Simulation summary

crystal  space group  functional  V/N [Å^3/atom]
YPt₃P  P4mm, #99  r²SCAN+SOC  17